Crystal & Symmetry & Case & Method & Remark & Computed lowest direct bandgap [eV] \\
\hline
kesterite Cu₂ZnSnS₄ & - & - & PBEsol & doubtful: the gap is so narrow that the bands may be crossed or inverted & 0.109 \\
orthorhombic La₂SeO₅ & Aem2 & at a pressure of 8 GPa & v2-sregTM & - & 3.132 \\
monoclinic LiLa₂NbO₆ & P2₁/c & biaxially strained by -1% in the (001) plane & HISS & - & 5.953 \\
HfZrTiS6 & P3m1 & +1.5% uniaxial strain along [11-20] & HLE17 & doubtful: the cells may differ in a second way, such as a distortion that only some of them made, so their differences needn't come from the stated change & 0.557 \\
Mg2SSe & I-42d & - & HSE06 & - & 3.987 \\
orthorhombic ordered Mg₀.₇₅Zn₀.₂₅O & Pmmm & - & TASK & - & 5.542 \\
orthorhombic SrS₃ & Aea2 & - & PBEsol+D3(BJ) & - & 0.773 \\
orthorhombic Mg₂Cd₂HgTe₅ & Imm2 & biaxially strained by -1.6% in the (100) plane & ωB97X & doubtful: the k-mesh, or the interpolation on it, may be too coarse & 6.081 \\